crystal  space group  system  theory  remark  calculated band gap [eV]  lab value
monoclinic In4N3Cl3  Cm  +1% (001) biaxial strain, out-of-plane dimension fixed  HSE06@PBE  doubtful: the step to a band edge, which was taken from another method's bands, may not hold here  0.44  -
orthorhombic CsAuSe  Cmcm  -  DFT (PBE)  -  1.72  -
trigonal Sn3S4Se2  P-3m1  P-3m1 ordered phase, 17% dissimilar pairs  PBE+D3(BJ)  -  0.54  -
LuScO2Br2  P4mm  -  DFT-LDA  -  3.31  -
orthorhombic Zr2HfO6  Immm  -  WC  -  3.39  -
tetragonal PbTiO2S  P4/mmm  -  HSE06 hybrid DFT  -  0.89  -
trigonal GeV2C2Sn  P3m1  -  rSCAN  -  0.00  -
monoclinic MgZnO2  C2/m  -  HSE06@PBE  -  3.93  Mg0.5Zn0.5O (alloy): band gap 4.5 eV (film, metastable solid solution)
rhombohedral LuGa2AlS6  R3  -  rev-vdW-DF2  -  1.26  -
SbAsN2  -  sheet, +2.25% biaxial strain in its plane  HSE06@PBE  -  2.60  -
B2AsSb  P3m1  -2.4% biaxial strain in the (0001) plane  DFT (PBEsol)  -  0.41  -
indium monoselenide (InSe)  -  2D sheet, uniaxial strain ε_yy = -1.6%, y in-plane and ⊥ shortest lattice vector  DFT (PBE)  -  1.45  -
tetragonal K2SrH2I2  P4/mmm  under 4 GPa pressure  LDA+SOC  -  2.43  -
rhombohedral Y3Sc2Al2N7  R3m  -  r2SCAN meta-GGA  -  0.55  -
trigonal GaAlNAs  P3m1  -  PBE+D3(BJ)  -  0.00  -
tetragonal Ga4Al2P3Sb3  P-4m2  -  HSE06@PBE  -  0.85  -